Relaxed structures from a DFT study of interstitial C at the coincidence interface of B20 CoSi(001) with O-terminated α-quartz SiO2(0001)

They can include metastable forms and reference structures, such as a clean host or a free molecule. Learned potentials proposed many of the starting structures, and made any amorphous part.

A slab (CCo81O84Si116, net moment 20.3 μB), relaxed in r2SCAN with the first 53 atoms held:
282
Lattice="8.7644 0 0 -4.3822 17.5288 0 0 0 35.24" pbc="T T F"
Si 1.779 1.91 15.223
Si 1.935 6.838 15.227
Si 5.923 9.866 15.174
Si 1.665 12.05 15.224
Si -2.712 14.77 15.237
Si 5.79 0.029 15.268
Si 5.902 5.007 15.296
O 5.599 11.293 15.894
O 2.257 5.487 15.989
O 2.32 0.68 16.086
O -2.026 13.551 16.119
O 5.605 1.396 16.151
O 0.958 2.953 16.174
O -3.425 15.816 16.23
O 1.158 16.252 16.186
O 5.63 6.295 16.271
O 6.083 8.739 16.335
O 1.351 13.187 16.349
O 1.503 8 16.36
O 1.635 10.843 16.373
O 6.093 3.86 16.478
Si -2.283 12.115 17.011
Si 5.41 2.585 17.376
Si 5.689 7.503 17.513
Co 2.191 9.478 17.699
Si 1.246 11.928 17.727
Si 1.324 3.064 17.773
Si 1.353 16.142 17.834
Si -3.097 16.15 17.826
Co 2.169 0.791 17.932
Co 6.529 5.221 17.875
Co 2.159 5.287 17.875
Si 1.224 7.343 17.906
Co -2.199 9.685 18.043
Co 2.145 14.01 18.05
Co 6.538 0.801 18.093
Co -2.212 14.024 18.121
Si -0.047 0.686 18.599
Si -0.047 5.081 18.567
Si -0.059 9.455 18.641
Si 4.325 13.792 18.649
Co 3.506 2.916 18.703
Si 4.292 5.077 18.677
Si 4.324 9.534 18.676
Co -0.844 11.763 18.687
Si 4.316 0.619 18.761
Co 7.871 2.94 18.836
Co -0.959 7.318 18.767
Co 3.523 7.393 18.766
Si -0.055 13.936 18.759
Co 3.342 11.687 18.855
Co -0.933 16.084 18.909
Co 3.48 16.097 18.883
O 3.838 3.478 6.535
O -0.76 5.766 6.504
O 3.689 8.123 6.61
O -0.449 11.111 6.555
O -0.422 16.069 6.571
O 7.145 1.257 6.73
O 3.518 12.849 6.782
O 6.403 2.26 7.746
O 1.093 4.449 7.749
O 1.151 9.532 7.789
O 1.088 14.441 7.925
O 2.409 15.054 7.934
O 2.393 5.026 8.037
Si -0.179 5.53 7.992
Si 3.534 3.781 8.098
Si 3.533 8.797 8.07
O 2.459 10.095 8.079
Si -0.072 10.657 8.055
Si 3.469 13.756 8.113
Si -0.097 15.622 8.084
Si 7.655 1.36 8.266
O 4.857 14.468 8.531
O 0.305 1.997 8.611
O 4.869 9.465 8.673
O 0.434 6.813 8.752
O -1.311 9.95 8.803
O -1.33 14.918 8.847
O 2.899 2.533 8.919
O 4.767 4.417 8.922
O 7.422 4.905 8.926
O 0.47 11.817 9.036
O 0.453 16.809 9.036
O 3.006 7.64 9.074
O 7.365 0.181 9.315
O 2.986 12.823 9.344
Si 6.145 9.565 9.647
Si -2.711 14.599 9.603
Si 1.51 2.201 9.672
Si 6.118 4.526 9.793
Si 1.616 7.2 9.77
Si 1.658 12.228 10.034
Si 1.664 17.112 10.046
O 6.437 8.156 10.389
O -2.51 13.227 10.438
O 1.641 0.846 10.519
O 6.429 3.109 10.526
O 1.103 8.461 10.643
O 1.169 3.415 10.683
O -3.092 15.76 10.659
O 1.899 5.978 10.787
O 5.813 10.659 10.799
O 2.117 15.775 10.826
O 5.866 5.644 10.942
O 2.116 10.938 10.895
O 5.527 0.692 11.109
O 1.069 13.343 11.059
Si -2.835 12.091 11.518
Si -2.983 17.124 11.494
Si 1.473 4.676 11.626
Si 6.087 7.115 11.559
Si 1.507 9.65 11.632
Si 5.98 2.114 11.722
Si 1.545 14.667 11.843
O 4.735 7.596 12.312
O 4.555 12.428 12.31
O 0.131 10.047 12.373
O 4.411 17.277 12.366
O 4.734 2.747 12.517
O 0.105 4.937 12.453
O -1.69 17.078 12.46
O 2.694 4.413 12.645
O -1.654 12.007 12.641
O 0.275 15.269 12.623
O 7.239 1.892 12.718
O -1.483 7.048 12.666
O 2.623 9.187 12.697
O 2.722 14.288 12.889
Si 8.181 0.794 13.448
Si 3.84 8.402 13.371
Si -0.636 11.01 13.387
Si -0.649 16.325 13.415
Si 3.781 3.595 13.49
Si -0.537 6.008 13.468
Si 3.833 13.282 13.466
O 0.699 1.521 14.086
O 0.285 17.455 14.109
O 0.655 6.791 14.223
O 4.75 9.492 14.163
O 0.442 11.905 14.204
O 4.721 4.652 14.303
O 4.942 14.137 14.266
O -1.427 10.05 14.433
O 3.053 2.634 14.541
O 3.24 7.379 14.454
O 3.068 12.246 14.477
O -1.494 15.453 14.476
O 7.267 0.054 14.585
O 7.304 5.209 14.552
Co 1.251 2.031 20.032
Si 6.479 4.245 20.014
Si 2.148 4.277 20.024
Co 5.621 6.39 20.04
Si 2.134 8.645 20.028
Co 1.223 10.75 19.989
Co 5.623 2.045 20.099
Co 1.259 6.402 20.056
Si 6.481 8.623 20.07
Co 5.623 10.803 20.111
Si -2.294 12.987 20.088
Si 2.105 13.035 20.11
Co -3.165 15.191 20.115
Si -2.282 17.415 20.113
Si 2.133 17.417 20.13
Co 1.239 15.196 20.166
Si 3.478 2.081 20.89
Si 7.875 2.074 20.913
Si -0.889 6.436 20.863
Si 3.49 6.445 20.879
Si -0.916 10.822 20.852
Si 3.485 10.817 20.903
Si 3.491 15.203 20.938
Co 0.024 4.185 20.974
Co 4.379 4.191 20.958
Co 0.01 8.584 20.964
Co 4.382 8.577 20.976
Co 0.004 12.946 20.991
Co 4.348 12.944 21.021
Si -0.914 15.206 20.967
Co 4.374 17.361 21.041
Co 0.005 17.357 21.052
Co 2.18 5.114 22.228
Co 6.57 5.109 22.192
Co -2.219 9.493 22.228
Co 2.181 9.525 22.213
Co -2.218 13.872 22.246
Co 2.18 0.754 22.256
Co 6.572 0.758 22.283
Si 1.312 2.884 22.316
Si 5.672 2.887 22.316
Si 1.308 7.247 22.27
Si 5.693 7.246 22.282
Si 1.288 11.631 22.293
Si 5.69 11.635 22.31
Co 2.193 13.882 22.275
Si -3.069 16.03 22.32
Si 1.294 16.032 22.36
Si -0.069 5.081 23.097
Si 4.315 5.075 23.099
Co -0.94 7.312 23.138
Co 3.448 7.305 23.137
Si 4.325 9.442 23.119
Si -0.09 9.46 23.084
Si -0.098 13.83 23.121
Si 4.328 13.831 23.137
Si -0.072 0.694 23.186
Si 4.292 0.707 23.194
Co 3.445 2.928 23.184
Co 7.799 2.944 23.184
Co -0.944 11.674 23.151
Co 3.415 11.709 23.197
Co -0.946 16.125 23.205
Co 3.408 16.1 23.214
Co 1.246 6.39 24.416
Co 5.64 6.381 24.425
Si 2.154 8.625 24.444
Co 1.264 10.739 24.403
Co 1.239 15.106 24.442
Co -3.148 15.17 24.426
Co 1.229 2.017 24.471
Co 5.629 2.008 24.47
Si 2.125 4.25 24.501
Si 6.521 4.265 24.538
Si 6.51 8.619 24.511
Co 5.612 10.771 24.455
Si -2.264 13.013 24.499
Si 2.091 12.961 24.611
Si -2.294 17.369 24.625
Si 2.078 17.355 24.653
Si 7.873 2.058 25.35
Co -0.008 4.23 25.348
Co 4.387 4.244 25.343
Si -0.868 6.468 25.324
Si 3.527 6.462 25.316
Co -0.007 8.631 25.299
Si -0.831 10.833 25.333
Co -0.11 12.99 25.301
Si -0.915 15.184 25.277
Si 3.556 15.164 25.308
Si 3.496 2.089 25.35
Co 4.389 8.57 25.355
Si 3.493 10.856 25.354
Co 4.413 12.952 25.361
Co 4.315 17.325 25.413
Co -0.056 17.344 25.467
Co 2.223 9.502 26.549
Co 2.178 5.183 26.589
Co 6.571 5.205 26.631
Si 1.319 7.367 26.609
Co -2.175 9.53 26.611
Co -2.289 13.929 26.63
Co 2.168 0.825 26.668
Co 6.542 0.827 26.71
Co 2.379 13.9 26.691
Si 1.282 2.982 26.882
Si 5.67 3.034 26.935
Si 5.674 7.319 26.95
Co 1.159 11.635 26.882
Si 5.672 11.621 26.896
Co 0.048 14.508 27.241
Si 0.044 0.87 27.533
Co 7.859 2.978 27.473
Co 3.456 3.091 27.46
Si 4.332 5.208 27.52
Co 3.414 7.343 27.495
Co -0.819 7.38 27.503
Si 0 9.538 27.53
Si 4.357 9.484 27.534
Co 3.491 11.684 27.491
Si -0.837 12.426 27.509
Si 3.077 16.315 27.489
Si -1.238 16.355 27.475
Si 4.341 1.042 27.606
Si -0.075 5.086 27.596
Si 4.435 13.864 27.603
Co -3.486 16.134 27.618
C 1.635 15.042 27.826
Co 0.913 16.652 28.167
Si 1.525 6.426 28.74
Si 2.029 10.422 28.731

A slab (Co81O84Si116, net moment 20.4 μB), relaxed in r2SCAN with the first 53 atoms held:
281
Lattice="8.7644 0 0 -4.3822 17.5288 0 0 0 35.24" pbc="T T F"
Si 1.779 1.91 15.223
Si 1.935 6.838 15.227
Si 5.923 9.866 15.174
Si 1.665 12.05 15.224
Si -2.712 14.77 15.237
Si 5.79 0.029 15.268
Si 5.902 5.007 15.296
O 5.599 11.293 15.894
O 2.257 5.487 15.989
O 2.32 0.68 16.086
O -2.026 13.551 16.119
O 5.605 1.396 16.151
O 0.958 2.953 16.174
O -3.425 15.816 16.23
O 1.158 16.252 16.186
O 5.63 6.295 16.271
O 6.083 8.739 16.335
O 1.351 13.187 16.349
O 1.503 8 16.36
O 1.635 10.843 16.373
O 6.093 3.86 16.478
Si -2.283 12.115 17.011
Si 5.41 2.585 17.376
Si 5.689 7.503 17.513
Co 2.191 9.478 17.699
Si 1.246 11.928 17.727
Si 1.324 3.064 17.773
Si 1.353 16.142 17.834
Si -3.097 16.15 17.826
Co 2.169 0.791 17.932
Co 6.529 5.221 17.875
Co 2.159 5.287 17.875
Si 1.224 7.343 17.906
Co -2.199 9.685 18.043
Co 2.145 14.01 18.05
Co 6.538 0.801 18.093
Co -2.212 14.024 18.121
Si -0.047 0.686 18.599
Si -0.047 5.081 18.567
Si -0.059 9.455 18.641
Si 4.325 13.792 18.649
Co 3.506 2.916 18.703
Si 4.292 5.077 18.677
Si 4.324 9.534 18.676
Co -0.844 11.763 18.687
Si 4.316 0.619 18.761
Co 7.871 2.94 18.836
Co -0.959 7.318 18.767
Co 3.523 7.393 18.766
Si -0.055 13.936 18.759
Co 3.342 11.687 18.855
Co -0.933 16.084 18.909
Co 3.48 16.097 18.883
O 3.843 3.486 6.537
O -0.763 5.769 6.504
O 3.688 8.123 6.61
O -0.448 11.109 6.555
O -0.417 16.074 6.573
O 7.14 1.265 6.73
O 3.515 12.85 6.783
O 1.089 4.449 7.749
O 6.396 2.262 7.751
O 1.15 9.531 7.789
O 1.085 14.441 7.928
O 2.406 15.053 7.935
O 2.389 5.027 8.037
Si -0.183 5.532 7.992
Si 3.531 3.783 8.1
Si 3.532 8.796 8.071
O 2.457 10.095 8.08
Si -0.073 10.657 8.057
Si 3.467 13.756 8.114
Si -0.099 15.623 8.086
Si 7.649 1.362 8.267
O 4.854 14.469 8.533
O 0.299 1.999 8.614
O 4.867 9.465 8.674
O 0.431 6.813 8.754
O -1.312 9.949 8.805
O -1.334 14.917 8.845
O 2.893 2.532 8.914
O 4.76 4.416 8.933
O 7.416 4.906 8.923
O 0.468 11.816 9.039
O 0.448 16.808 9.041
O 3.004 7.639 9.074
O 7.362 0.179 9.312
O 2.985 12.823 9.346
Si 6.143 9.564 9.648
Si -2.713 14.597 9.603
Si 1.508 2.2 9.672
Si 6.116 4.526 9.795
Si 1.614 7.199 9.77
Si 1.657 12.227 10.036
Si 1.662 17.112 10.047
O 6.435 8.153 10.388
O -2.511 13.223 10.435
O 1.64 0.841 10.513
O 6.431 3.108 10.526
O 1.102 8.459 10.644
O 1.171 3.41 10.688
O -3.092 15.755 10.663
O 1.898 5.976 10.786
O 5.811 10.656 10.801
O 2.118 15.775 10.826
O 5.869 5.641 10.947
O 2.115 10.937 10.896
O 5.528 0.692 11.111
O 1.068 13.342 11.061
Si -2.836 12.089 11.518
Si -2.984 17.123 11.493
Si 1.473 4.676 11.626
Si 6.086 7.114 11.56
Si 1.507 9.649 11.633
Si 5.98 2.114 11.723
Si 1.544 14.667 11.844
O 4.734 7.595 12.313
O 4.554 12.429 12.31
O 0.13 10.047 12.374
O 4.409 17.279 12.364
O 4.733 2.749 12.515
O 0.103 4.939 12.452
O -1.692 17.081 12.462
O 2.693 4.416 12.648
O -1.656 12.006 12.641
O 0.273 15.272 12.621
O 7.237 1.893 12.72
O -1.483 7.051 12.668
O 2.622 9.186 12.698
O 2.72 14.289 12.891
Si 8.181 0.794 13.449
Si 3.84 8.401 13.371
Si -0.637 11.01 13.387
Si -0.65 16.326 13.415
Si 3.78 3.596 13.49
Si -0.537 6.008 13.468
Si 3.833 13.282 13.466
O 0.699 1.521 14.087
O 0.284 17.456 14.109
O 0.655 6.79 14.222
O 4.751 9.492 14.162
O 0.442 11.906 14.204
O 4.721 4.652 14.303
O 4.941 14.137 14.267
O -1.427 10.051 14.434
O 3.053 2.633 14.54
O 3.241 7.379 14.456
O 3.068 12.245 14.477
O -1.494 15.453 14.475
O 7.267 0.054 14.585
O 7.304 5.21 14.551
Co 1.252 2.032 20.032
Si 6.481 4.247 20.015
Si 2.149 4.278 20.024
Co 5.622 6.39 20.042
Si 2.134 8.645 20.031
Co 1.223 10.75 19.99
Co 5.622 2.046 20.094
Co 1.261 6.404 20.058
Si 6.482 8.622 20.07
Co 5.62 10.8 20.115
Si -2.296 12.986 20.089
Si 2.105 13.036 20.109
Co -3.166 15.19 20.113
Si -2.282 17.414 20.11
Si 2.134 17.418 20.129
Co 1.236 15.198 20.163
Si -0.916 10.82 20.849
Si 3.48 2.084 20.889
Si 7.878 2.075 20.911
Si -0.887 6.437 20.864
Si 3.492 6.446 20.882
Si 3.481 10.819 20.91
Si 3.489 15.204 20.939
Co 0.026 4.187 20.975
Co 4.38 4.193 20.959
Co 0.008 8.582 20.966
Co 4.386 8.577 20.981
Co 0.001 12.945 20.987
Co 4.349 12.946 21.021
Si -0.919 15.202 20.965
Co 4.38 17.363 21.036
Co 0 17.354 21.056
Co 2.186 5.114 22.231
Co 6.573 5.11 22.194
Co -2.216 9.499 22.229
Co 2.178 9.52 22.221
Co 2.185 0.754 22.251
Co 6.571 0.766 22.277
Si 1.316 2.887 22.315
Si 5.675 2.888 22.313
Si 1.311 7.245 22.274
Si 5.695 7.244 22.289
Si 1.292 11.636 22.29
Si 5.68 11.634 22.314
Co -2.22 13.873 22.255
Co 2.187 13.88 22.268
Si -3.075 16.024 22.325
Si 1.294 16.03 22.356
Si -0.064 5.082 23.1
Si 4.322 5.074 23.104
Co -0.938 7.312 23.145
Co 3.45 7.303 23.144
Si 4.32 9.445 23.122
Si -0.082 9.454 23.085
Si -0.094 13.826 23.118
Si 4.323 13.836 23.136
Si -0.075 0.691 23.179
Si 4.296 0.702 23.192
Co 3.452 2.928 23.18
Co 7.801 2.945 23.178
Co -0.948 11.669 23.152
Co 3.404 11.71 23.189
Co -0.954 16.116 23.214
Co 3.409 16.09 23.183
Co 1.255 6.385 24.423
Co 5.647 6.378 24.436
Co 1.261 10.756 24.407
Co 1.23 15.104 24.434
Co -3.134 15.166 24.44
Co 1.244 2.011 24.458
Co 5.641 2.004 24.464
Si 2.138 4.243 24.505
Si 6.529 4.261 24.541
Si 2.156 8.626 24.451
Si 6.514 8.609 24.528
Co 5.627 10.752 24.454
Si -2.268 13.01 24.494
Si 2.088 17.347 24.634
Si -2.287 17.363 24.635
Si 2.11 12.977 24.654
Si 7.886 2.053 25.332
Co 0.006 4.221 25.348
Si -0.858 6.462 25.332
Si 3.536 6.452 25.326
Co -0.002 8.634 25.308
Si -0.844 10.805 25.295
Si 3.5 10.853 25.34
Co -0.107 12.959 25.302
Co 4.407 12.963 25.345
Si 3.536 15.148 25.272
Si -0.879 15.176 25.332
Si 3.508 2.073 25.351
Co 4.398 4.227 25.353
Co 4.39 8.569 25.365
Co -0.041 17.334 25.431
Co 4.299 17.322 25.391
Co 2.193 5.166 26.599
Co 6.583 5.193 26.637
Si 1.334 7.363 26.608
Co -2.167 9.54 26.635
Co 2.229 9.512 26.551
Co -2.245 13.878 26.637
Co 2.207 0.802 26.677
Co 6.561 0.819 26.693
Co 2.337 13.951 26.728
Si 5.618 11.604 26.844
Si 1.308 2.955 26.873
Si 5.684 3.005 26.948
Co 1.168 11.681 26.915
Si 5.683 7.312 26.956
Co -3.45 16.075 27.275
Co 0.161 14.324 27.354
Si 3.062 16.208 27.407
Si 0.04 0.824 27.482
Co 3.484 3.037 27.481
Co 7.88 2.955 27.455
Si 4.341 5.179 27.533
Co 3.422 7.333 27.504
Co -0.806 7.376 27.512
Si 0.021 9.539 27.538
Si 4.348 9.483 27.548
Co 3.466 11.702 27.484
Si -0.907 12.239 27.473
Si -1.231 16.303 27.509
Si 4.39 0.937 27.601
Si -0.064 5.065 27.596
Si 4.442 13.867 27.555
Co 0.952 16.446 27.986
Si 1.502 6.432 28.743
Si 2.038 10.421 28.741

A slab (CCo81O84Si116, net moment 22.6 μB), relaxed in r2SCAN with the first 53 atoms held:
282
Lattice="8.7644 0 0 -4.3822 17.5288 0 0 0 35.24" pbc="T T F"
Si 1.779 1.91 15.223
Si 1.935 6.838 15.227
Si 5.923 9.866 15.174
Si 1.665 12.05 15.224
Si -2.712 14.77 15.237
Si 5.79 0.029 15.268
Si 5.902 5.007 15.296
O 5.599 11.293 15.894
O 2.257 5.487 15.989
O 2.32 0.68 16.086
O -2.026 13.551 16.119
O 5.605 1.396 16.151
O 0.958 2.953 16.174
O -3.425 15.816 16.23
O 1.158 16.252 16.186
O 5.63 6.295 16.271
O 6.083 8.739 16.335
O 1.351 13.187 16.349
O 1.503 8 16.36
O 1.635 10.843 16.373
O 6.093 3.86 16.478
Si -2.283 12.115 17.011
Si 5.41 2.585 17.376
Si 5.689 7.503 17.513
Co 2.191 9.478 17.699
Si 1.246 11.928 17.727
Si 1.324 3.064 17.773
Si 1.353 16.142 17.834
Si -3.097 16.15 17.826
Co 2.169 0.791 17.932
Co 6.529 5.221 17.875
Co 2.159 5.287 17.875
Si 1.224 7.343 17.906
Co -2.199 9.685 18.043
Co 2.145 14.01 18.05
Co 6.538 0.801 18.093
Co -2.212 14.024 18.121
Si -0.047 0.686 18.599
Si -0.047 5.081 18.567
Si -0.059 9.455 18.641
Si 4.325 13.792 18.649
Co 3.506 2.916 18.703
Si 4.292 5.077 18.677
Si 4.324 9.534 18.676
Co -0.844 11.763 18.687
Si 4.316 0.619 18.761
Co 7.871 2.94 18.836
Co -0.959 7.318 18.767
Co 3.523 7.393 18.766
Si -0.055 13.936 18.759
Co 3.342 11.687 18.855
Co -0.933 16.084 18.909
Co 3.48 16.097 18.883
O 3.844 3.486 6.537
O -0.762 5.767 6.503
O 3.688 8.126 6.61
O -0.451 11.113 6.556
O -0.419 16.074 6.573
O 7.142 1.261 6.73
O 3.517 12.849 6.784
O 6.399 2.261 7.747
O 1.09 4.45 7.747
O 1.15 9.535 7.787
O 1.086 14.442 7.924
O 2.407 15.055 7.934
O 2.39 5.027 8.036
Si -0.181 5.532 7.99
Si 3.533 3.783 8.1
Si 3.531 8.799 8.07
O 2.457 10.098 8.079
Si -0.074 10.659 8.057
Si 3.468 13.757 8.114
Si -0.099 15.623 8.086
Si 7.652 1.361 8.266
O 4.854 14.471 8.533
O 0.301 1.998 8.613
O 4.867 9.468 8.674
O 0.431 6.814 8.752
O -1.312 9.95 8.804
O -1.333 14.917 8.845
O 2.895 2.532 8.914
O 4.761 4.417 8.931
O 7.418 4.906 8.922
O 0.469 11.817 9.039
O 0.45 16.807 9.041
O 3.003 7.642 9.073
O 7.363 0.18 9.313
O 2.985 12.824 9.346
Si 6.143 9.565 9.648
Si -2.713 14.6 9.604
Si 1.509 2.202 9.672
Si 6.118 4.526 9.794
Si 1.613 7.202 9.769
Si 1.658 12.229 10.036
Si 1.664 17.112 10.048
O 6.435 8.155 10.387
O -2.512 13.226 10.436
O 1.642 0.846 10.517
O 6.432 3.108 10.525
O 1.1 8.463 10.642
O 1.171 3.415 10.684
O -3.09 15.76 10.661
O 1.897 5.98 10.786
O 5.812 10.658 10.801
O 2.121 15.775 10.826
O 5.871 5.642 10.946
O 2.116 10.939 10.897
O 5.528 0.692 11.111
O 1.068 13.343 11.061
Si -2.836 12.091 11.518
Si -2.984 17.126 11.494
Si 1.473 4.679 11.625
Si 6.087 7.115 11.56
Si 1.506 9.65 11.632
Si 5.979 2.115 11.722
Si 1.544 14.669 11.844
O 4.735 7.596 12.312
O 4.553 12.43 12.309
O 0.13 10.049 12.373
O 4.408 17.281 12.364
O 4.733 2.751 12.513
O 0.104 4.939 12.452
O -1.693 17.082 12.464
O 2.695 4.419 12.644
O -1.656 12.008 12.642
O 0.273 15.274 12.619
O 7.236 1.894 12.722
O -1.483 7.052 12.668
O 2.62 9.184 12.698
O 2.719 14.289 12.892
Si 8.18 0.795 13.449
Si 3.84 8.401 13.371
Si -0.637 11.011 13.387
Si -0.65 16.326 13.416
Si 3.779 3.598 13.489
Si -0.537 6.009 13.468
Si 3.832 13.283 13.467
O 0.698 1.521 14.086
O 0.285 17.456 14.109
O 0.655 6.791 14.223
O 4.75 9.492 14.162
O 0.442 11.906 14.205
O 4.721 4.653 14.303
O 4.941 14.137 14.266
O -1.427 10.051 14.434
O 3.05 2.637 14.537
O 3.241 7.379 14.456
O 3.068 12.245 14.477
O -1.493 15.451 14.475
O 7.267 0.054 14.586
O 7.304 5.21 14.551
Co 1.253 2.034 20.036
Si 6.482 4.247 20.018
Si 2.148 4.277 20.026
Co 5.621 6.39 20.039
Si 2.134 8.645 20.029
Co 1.222 10.75 19.988
Co 5.626 2.045 20.096
Co 1.259 6.402 20.057
Si 6.482 8.623 20.07
Co 5.624 10.804 20.111
Si -2.293 12.988 20.088
Si 2.105 13.034 20.109
Co -3.165 15.192 20.113
Si -2.279 17.422 20.103
Si 2.134 17.414 20.131
Co 1.236 15.195 20.167
Si 3.481 2.081 20.892
Si 7.877 2.074 20.913
Si -0.889 6.439 20.863
Si 3.491 6.445 20.88
Si -0.915 10.821 20.852
Si 3.485 10.817 20.902
Si 3.491 15.203 20.936
Co 0.023 4.188 20.978
Co 4.38 4.191 20.957
Co 0.01 8.585 20.965
Co 4.383 8.577 20.976
Co 0.005 12.944 20.991
Co 4.348 12.945 21.021
Si -0.915 15.209 20.965
Co 4.375 17.361 21.042
Co 0.006 17.36 21.053
Co 2.181 5.115 22.229
Co 6.571 5.112 22.195
Co -2.219 9.494 22.228
Co 2.182 9.526 22.214
Co -2.217 13.873 22.244
Co 2.18 0.755 22.254
Co 6.574 0.759 22.283
Si 1.313 2.885 22.317
Si 5.674 2.889 22.315
Si 1.309 7.248 22.27
Si 5.693 7.248 22.282
Si 1.288 11.63 22.293
Si 5.691 11.636 22.309
Co 2.193 13.884 22.274
Si -3.067 16.031 22.319
Si 1.294 16.032 22.359
Si -0.069 5.083 23.099
Si 4.316 5.076 23.099
Co -0.94 7.313 23.139
Co 3.449 7.306 23.137
Si 4.325 9.443 23.119
Si -0.089 9.461 23.084
Si -0.097 13.831 23.12
Si 4.329 13.832 23.137
Si -0.071 0.694 23.186
Si 4.292 0.709 23.193
Co 3.446 2.929 23.184
Co 7.8 2.945 23.183
Co -0.944 11.674 23.151
Co 3.415 11.71 23.196
Co -0.946 16.128 23.204
Co 3.408 16.101 23.212
Co 1.246 6.391 24.417
Co 5.641 6.382 24.426
Si 2.155 8.626 24.444
Co 1.265 10.74 24.404
Co 1.239 15.108 24.441
Co -3.147 15.171 24.425
Co 1.231 2.017 24.47
Co 5.63 2.01 24.469
Si 2.126 4.251 24.502
Si 6.522 4.265 24.538
Si 6.511 8.62 24.511
Co 5.612 10.772 24.455
Si -2.263 13.014 24.498
Si 2.091 12.962 24.61
Si -2.294 17.369 24.625
Si 2.079 17.356 24.653
Si 7.874 2.058 25.349
Co -0.007 4.231 25.348
Co 4.388 4.245 25.343
Si -0.867 6.469 25.325
Si 3.528 6.462 25.317
Co -0.006 8.632 25.299
Si -0.83 10.834 25.334
Co -0.11 12.992 25.301
Si -0.916 15.185 25.276
Si 3.556 15.164 25.305
Si 3.497 2.09 25.35
Co 4.39 8.57 25.355
Si 3.494 10.857 25.354
Co 4.413 12.953 25.361
Co 4.315 17.326 25.413
Co -0.055 17.344 25.466
Co 2.224 9.504 26.549
Co 2.179 5.184 26.589
Co 6.572 5.206 26.631
Si 1.321 7.368 26.609
Co -2.174 9.53 26.611
Co -2.289 13.93 26.629
Co 2.169 0.826 26.668
Co 6.543 0.829 26.71
Co 2.38 13.901 26.69
Si 1.284 2.983 26.882
Si 5.671 3.035 26.935
Co 1.16 11.636 26.882
Si 5.673 11.622 26.896
Si 5.675 7.32 26.951
Co 0.049 14.511 27.239
Si 0.045 0.871 27.532
Co 7.861 2.979 27.473
Co 3.458 3.092 27.46
Si 4.333 5.21 27.52
Co 3.415 7.344 27.496
Co -0.817 7.381 27.504
Si 0 9.54 27.53
Si 4.359 9.485 27.533
Co 3.492 11.685 27.491
Si -0.835 12.43 27.509
Si 3.079 16.316 27.487
Si -1.237 16.357 27.475
Si 4.342 1.044 27.605
Si -0.074 5.086 27.596
Si 4.436 13.865 27.602
Co -3.484 16.137 27.623
C 1.636 15.043 27.825
Co 0.914 16.653 28.166
Si 1.523 6.43 28.741
Si 2.03 10.424 28.731
